| compound | system | theory | remark | result |
|---|---|---|---|---|
| NH<sub>2</sub>/NH-terminated β-Si<sub>3</sub>N<sub>4</sub>(0001) (6.0 NH<sub>2</sub> nm⁻², 6.0 NH nm⁻²) | band of the symmetric N-H stretch of weakly hydrogen-bonded NH2 bonded to Si (2 modes per cell) at the reacting site after the step N-H* + Si(nPr)Cl3 → N-Si(nPr)Cl2* + HCl, simulation cell of 1.5 nm² | rev-vdW-DF2 | not checked against measurements; the product may have lower forms | infrared intensity I<sub>⊥</sub> (per cell, field perpendicular to the surface plane) 9.6 km/mol |
| otherwise H-passivated (110) surface of Si | band of the Si-H stretch of SiH bonded to three Si (3 modes per cell) at the reacting site after the step BH3(g) → BH2* + H* (at two bonded surface atoms (bare Si and bare Si)), simulation cell of 1.3 nm² | rev-vdW-DF2 | not checked against measurements; the product may have lower forms | infrared intensity I<sub>⊥</sub> (per cell, field perpendicular to the surface plane) 17 km/mol |
| amorphous SiO2 with 4.1 OH per nm² | band of the O-H stretch of OH bonded to Hf and Si (one mode per cell) at the reacting site before the step O-H* + (O)2HfCl2* → (O)3HfCl* + HCl (earlier: HfCl4 binds at O-H and loses Cl as HCl, then the grafted group loses Cl as HCl to another O-H), 1.5 nm² cell | r²SCAN+rVV10 | not checked against measurements; one small patch, and a learned potential made the glass | infrared intensity I<sub>⊥</sub> (per cell, field perpendicular to the surface plane) 55 km/mol |
| hydroxylated α-Al<sub>2</sub>O<sub>3</sub>(0001) surface with 15.3 bridging OH groups per nm² | band of the O-H stretch of OH bonded to two Al (the higher in wavenumber of 2 such; 2 modes per cell) at the reacting site before the step O-H* + HfCl4 → O-HfCl3* + HCl, simulation cell of 1.4 nm² | PBEsol | not checked against measurements | infrared intensity I<sub>⊥</sub> (per cell, field perpendicular to the surface plane) 23 km/mol |
| OH-covered monoclinic HfO<sub>2</sub>(-111) (2.3 terminal OH nm⁻², 2.3 bridging OH nm⁻²) | band of the O-H stretch of hydrogen-bonded OH bonded to two Hf (the lower in wavenumber of 2 such; one mode per cell) at the reacting site after the step O-H* + Hf(OMe)4 → O-Hf(OMe)3* + MeOH, simulation cell of 1.3 nm² | rev-vdW-DF2 | not checked against measurements; the product may have lower forms | infrared intensity I<sub>⊥</sub> (per cell, field perpendicular to the surface plane) 16 km/mol |
| Ir(111), with a quarter layer of O in fcc hollows (2×2) | band of the symmetric Ir-O stretch of O bonded to three Ir (4 modes per cell), simulation cell of 1.0 nm² | PBEsol | not checked against measurements | infrared intensity I<sub>⊥</sub> (per cell, field perpendicular to the surface plane) 12 km/mol |
| clean Si0.75Ge0.25(001)-2×1 | band of the wag of SiH2 bonded to two Si (mixed with the twist of SiH2 bonded to two Si; one mode per cell) at the reacting site after the step Si2H6(g) → Si2H5* + H* (at the two atoms of one dimer (bare Si and bare Si)), simulation cell of 2.4 nm² | PBEsol | not checked against measurements; the product may have lower forms | infrared intensity I<sub>⊥</sub> (per cell, field perpendicular to the surface plane) 0.8 km/mol |
| Ge(100)-(2×1) surface made up of H–Ge–Ge–OH dimers with all OH groups on one side of the row | band of the bend of GeH bonded to three Ge (6 modes per cell) at the reacting site after the step O-H* + HfCl4 → O-HfCl3* + HCl, simulation cell of 1.3 nm² | PBEsol | not checked against measurements; the product may have lower forms; rough, from few k-points | in-plane infrared intensity I<sub>x</sub> + I<sub>y</sub> per cell 3000 km/mol |